First-principles data

V3Mo2Ru (No. 65) was studied in PET-MAD-S 1.6 (machine-learned potential), where its min. optical phonon freq. at Γ (imag. as negative) equals 136.2 cm⁻¹.
Within r2SCAN meta-GGA, the (010) surface of AgCu6 (Immm) (3.5 Å film) is found to have a work function of 4.56 eV.
Within DFT (PBEsol), BaCoRhGe2(100) surface (No. 119) (film thickness 8.1 Å) is found to have a surface energy σ of 1.18 J m-2.
Pt4Ni3Al2 (No. 12) was studied in r2SCAN+rVV10, where its average DOS within approximately ±0.4 eV of the Fermi level equals 0.953 states/eV per atom.